{"formula": "C", "sg": "Fd-3m", "xc": "LDA", "computed electronic band gap [eV]": 4.16, "measured": "band gap 5.4 eV (diamond, 0 K)"}
{"formula": "Zr3Si3N8", "sg": "R-3m", "xc": "PBEsol", "CBM effective mass [m0]": 0.50}